Computed values

reaction AlI3* → AlI2* + I* on Al-terminated θ-CuAl2(001) precovered with 2.2 acac per nm², 1.83 nm² cell, acac: acetylacetonate; RPBE//rev-vdW-DF2 (remark: the layer has a lower arrangement that the search missed; the surface itself rearranges; the layer rearranges into a higher form than its reference, and a lower one may exist; the clean surface's cell may differ in width; the clean surface's value is doubtful; the top lies below the separated reactants or products); change in apparent activation energy relative to the clean surface, both measured from the gas phase 1.60 eV
reaction SiH<sub>2</sub>I<sub>2</sub>* → SiHI<sub>2</sub>* + H* on Si-terminated tetragonal WSi<sub>2</sub>(112) precovered with 9.6 CO per nm², supercell area of 1.24 nm²; optB88-vdW//rev-vdW-DF2 (remark: the same calculation in rev-vdW-DF2 missed its lab check on clean surfaces' barriers; the layer has a lower arrangement that the search missed; the surface itself rearranges; counts from the reactant's rearranged layer; the search may have missed a lower arrangement of the layer; may include a further rebuilding of the surface; the layer is metastable; only an estimate, as no saddle converged; it binds differently on the clean surface; the top lies below the separated reactants or products); change in apparent activation energy relative to the clean surface, both measured from the gas phase 1.10 eV
reaction chd* → cyclo[CH2CHCHCHCHCH]* + H* on Ru(0001) precovered with 1.3 dmbd per nm², 1.59 nm² cell, chd: 1,3-cyclohexadiene, dmbd: 2,3-dimethylbutadiene; r2SCAN+rVV10//rev-vdW-DF2 (remark: the same calculation in rev-vdW-DF2 missed its lab check on clean surfaces' barriers; the clean surface's cell may differ in width); change in apparent activation energy relative to the clean surface, both measured from the gas phase 0.38 eV
H loss from SiH<sub>4</sub>* to give SiH<sub>3</sub>* and H* on the Si-terminated (10-12) facet of TaSi<sub>2</sub> already carrying 11.8 Si adatoms per nm², supercell area of 1.53 nm²; RPBE//rev-vdW-DF2 (remark: it binds differently on the clean surface); change in apparent activation energy relative to the clean surface, both measured from the gas phase 0.83 eV
elementary step SiH<sub>3</sub>Cl* → SiH<sub>3</sub>* + Cl* on the Cl-precovered (9.9 per nm²) Si-terminated CoSi<sub>2</sub>(111) surface, supercell area of 1.12 nm²; optB88-vdW//rev-vdW-DF2 (remark: the same calculation in rev-vdW-DF2 missed its lab check on clean surfaces' barriers; the layer has a lower arrangement that the search missed; the saddle has no imaginary mode on a rigid slab; the layer rearranges into a higher form than its reference, and a lower one may exist; may include a further rebuilding of the surface; DFT didn't follow the whole path; it binds differently on the clean surface); change in apparent activation energy relative to the clean surface, both measured from the gas phase 3.21 eV
the reaction MoCl5* → MoCl4* + Cl* on Mo(110) precovered with 14.3 Al per nm², 1.12 nm² cell; rev-vdW-DF2 (remark: this method missed its lab check on clean surfaces' barriers; the clean surface's value is doubtful); change in apparent activation energy relative to the clean surface, both measured from the gas phase 2.14 eV
the reaction Ta(CH3)3Cl2* → Ta(CH2)(CH3)2Cl2* + H* on Al-terminated Al3Ta(110) precovered with 17.9 Ta per nm², 1.4 nm² cell; optB88-vdW//rev-vdW-DF2 (remark: the same calculation in rev-vdW-DF2 missed its lab check on clean surfaces' barriers; it binds differently on the clean surface); change in apparent activation energy relative to the clean surface, both measured from the gas phase -5.10 eV
H<sub>2</sub>O<sub>2</sub>* dissociation to OOH* and H* on the Rh(111) surface with 1.9 preadsorbed EtCp ligands per nm², supercell area of 1.57 nm²; r2SCAN+rVV10//rev-vdW-DF2 (remark: the same calculation in rev-vdW-DF2 missed its lab check on clean surfaces' barriers; the slab's lower magnetic state isn't used; a reactant or product has no intact minimum; the clean surface's cell may differ in width; the clean surface's value is doubtful); change in apparent activation energy relative to the clean surface, both measured from the gas phase 0.15 eV
dissociation of adsorbed SiH<sub>2</sub>Cl<sub>2</sub> into adsorbed SiHCl<sub>2</sub> and adsorbed H on the Si-terminated (011) surface of MnP-type RhSi (b < a < c setting) precovered with 10.1 F per nm², supercell area of 1.58 nm²; RPBE//rev-vdW-DF2 (remark: the layer has a lower arrangement that the search missed; the surface itself rearranges; counts from the reactant's rearranged layer; may include a further rebuilding of the surface; it binds differently on the clean surface); change in apparent activation energy relative to the clean surface, both measured from the gas phase 0.61 eV
reaction Ti(N(CH3)2)2Cl2* → Ti(N(CH3)2)2Cl* + Cl* on Si-terminated C54-TiSi2(111) precovered with 8.8 Si per nm², supercell area of 1.36 nm²; r2SCAN+rVV10//rev-vdW-DF2 (remark: the same calculation in rev-vdW-DF2 missed its lab check on clean surfaces' barriers; DFT didn't follow the whole path; it binds differently on the clean surface); change in apparent activation energy relative to the clean surface, both measured from the gas phase 0.61 eV
the reaction Si3H8* → SiH3SiH2* + SiH3* on Si-terminated tetragonal MoSi2(112) precovered with 2.4 (CH3)3CN per nm², 1.65 nm² cell; optB88-vdW//rev-vdW-DF2 (remark: the same calculation in rev-vdW-DF2 missed its lab check on clean surfaces' barriers; the barrier may be too high, as the path starts above the reactants' lowest state; the layer rearranges into a higher form than its reference, and a lower one may exist; only an estimate, as no saddle converged; the clean surface's cell may differ in width); change in apparent activation energy relative to the clean surface, both measured from the gas phase 1.05 eV
reaction Ir(EtCp)(CO)2* + O* → Ir(cyclo[C(CHCH3)CHCHCHCH])(CO)2* + OH* on Ir(111) precovered with 7.4 O per nm², supercell area of 1.61 nm²; optB88-vdW//rev-vdW-DF2 (remark: the same calculation in rev-vdW-DF2 missed its lab check on clean surfaces' barriers; the clean surface's cell may differ in width); change in apparent activation energy relative to the clean surface, both measured from the gas phase 2.33 eV
reaction Ni(tmeda)Cl2* → Ni(CH3N(CH2)CH2CH2N(CH3)CH3)Cl2* + H* on Ni/Si-terminated NiSi(111) precovered with 5.2 Cl per nm², 1.54 nm² cell, tmeda: tetramethylethylenediamine; RPBE//rev-vdW-DF2 (remark: the layer rearranges into a higher form than its reference, and a lower one may exist; the search may have missed a lower arrangement of the layer; may be bound too weakly, as this method favours another spin; it binds differently on the clean surface); change in apparent activation energy relative to the clean surface, both measured from the gas phase 1.81 eV
the reaction IrCl(CO)3* → IrCl(CO)2* + CO* on Al/Ir-terminated IrAl(110) precovered with 2.0 CH3CH(CH2)CH3 per nm², 1.02 nm² cell; rev-vdW-DF2 (remark: this method missed its lab check on clean surfaces' barriers; the clean surface's value is doubtful; further bonds break past the saddle); change in apparent activation energy relative to the clean surface, both measured from the gas phase -0.21 eV
SiH<sub>2</sub>Cl<sub>2</sub>* → SiH<sub>2</sub>Cl* + Cl* on Co/Si-terminated CoSi(100) with 2.6 acac per nm², 1.56 nm² cell, acac: acetylacetonate; rev-vdW-DF2 (remark: this method missed its lab check on clean surfaces' barriers; the barrier may be too low, as DFT didn't follow the whole path; it binds differently on the clean surface; the clean surface's cell may differ in width); change in apparent activation energy relative to the clean surface, both measured from the gas phase 1.67 eV
the reaction Ni(PF3)* → Ni* + PF3* on Ni-terminated δ-Ni2Si(100) (axes b < a < c) precovered with 1.9 PF3 per nm², 1.05 nm² cell; optB88-vdW//rev-vdW-DF2 (remark: the same calculation in rev-vdW-DF2 missed its lab check on clean surfaces' barriers; the clean surface's value is doubtful); change in apparent activation energy relative to the clean surface, both measured from the gas phase 0.18 eV